Calculated properties

* F⁺ fragment ion production via e⁻ + S2F2 → SSF + F⁺ + 2e⁻ in the gas phase, parent molecule: disulfur difluoride: CCSD(T)//ωB97X-D3(BJ) (remark: not checked against measurements) 0 K thermochemical limit for the reaction 20.43 eV
* gas-phase dissociative electron attachment e⁻ + Si(OEt)4 → Si(OEt)3⁻ + OEt: PBE0-D3(BJ)//ωB97X-D3(BJ) (remark: not checked against measurements; a structure keeps a stray imaginary mode) 0 K thermochemical limit for the reaction 3.67 eV
* reaction CF3SH(g) + e⁻ → CF3S(g) + H⁻(g), parent molecule: trifluoromethanethiol: r2SCAN-D4//ωB97X-D3(BJ) (remark: not checked against measurements) 0 K thermochemical limit for the reaction 3.07 eV
* gas-phase dissociative electron attachment e⁻ + BMe(PH3) → B(PH3) + CH3⁻: ωB97M-V//ωB97X-D3(BJ) (remark: not checked against measurements; a ground state's spin is unsure) 0 K thermochemical limit for the reaction 3.62 eV
* the gas-phase ion-pair formation e⁻ + SiMe2(NiPr2) → SiMe(NiPr2)⁺ + CH3⁻ + e⁻: PBE0-D3(BJ)//ωB97X-D3(BJ) (remark: not checked against measurements) 0 K thermochemical limit for the reaction 9.28 eV
* gas-phase dissociative ionization e⁻ + AlCl2(OEt) → AlCl2⁺ + OEt + 2 e⁻: CCSD(T)//ωB97X-D3(BJ) (remark: not checked against measurements; a structure keeps a stray imaginary mode) 0 K thermochemical limit for the reaction 12.75 eV
* the gas-phase dissociative ionization e⁻ + SnOI2 → SnOI⁺ (rearranged) + I + 2 e⁻: B2GP-PLYP-D3(BJ)//ωB97X-D3(BJ) (remark: not checked against measurements) 0 K thermochemical limit for the reaction 9.49 eV
* reaction SiF2(SH)(g) + e⁻ → SiF(SH)(g) + F⁻(g): CCSD(T)//ωB97X-D3(BJ) (remark: not checked against measurements) 0 K thermochemical limit for the reaction 1.28 eV